{"compound": "B2PN", "space_group": "No. 8", "method": "HSE06@PBE", "calculated electronic band gap [eV]": 1.9}
{"compound": "GaAlSb2", "space_group": "R3m", "method": "PET-OMat-S+D3(BJ) (machine-learned potential)", "formation energy per atom [eV atom⁻¹]": -0.1}
{"compound": "ordered PbSe0.5S0.5", "space_group": "No. 123", "method": "r2SCAN meta-GGA", "polycrystalline shear modulus in the Voigt-Reuss-Hill approximation [GPa]": 31.08, "aggregate Young's modulus Y (VRH) [GPa]": 78.77, "Poisson's ratio (Voigt–Reuss–Hill average)": 0.267, "longitudinal wave velocity of the polycrystalline aggregate [km/s]": 3.538, "isotropic aggregate V_S [km/s]": 1.995, "Θ_D (elastic) [K]": 217.8}
{"compound": "GeSb2Se4", "system": "free-standing 2D crystal", "method": "rev-vdW-DF2", "remark": "doubtful", "E_vac − E_CBM [eV]": 5.0}
{"compound": "zinc blende cadmium monoxide", "system": "(110) slab, 9.0 Å thick", "method": "r2SCAN meta-GGA", "valence band maximum below the vacuum level [eV]": 5.8}
{"compound": "RuMnP2", "space_group": "No. 11", "system": "(001) slab, 12.0 Å thick", "method": "GGA-PBEsol", "remark": "doubtful", "average nearest-neighbor distance [Å]": 2.265, "slab thickness between the outermost nuclei [Å]": 11.24, "shortest nearest-neighbor distance [Å]": 2.212}
{"compound": "ordered In0.4Ga0.4Al0.2Sb", "space_group": "No. 8", "method": "GGA-PBE", "a-axis length [Å]": 14.99, "unit cell dimension b [Å]": 4.505, "lattice parameter c [Å]": 11.06}
{"compound": "PdCo", "space_group": "No. 166", "system": "(11-20) slab, 8.0 Å thick", "method": "GGA-PBE", "average nearest-neighbor distance [Å]": 2.510, "slab thickness between the outermost nuclei [Å]": 6.852, "shortest nearest-neighbor distance [Å]": 2.388}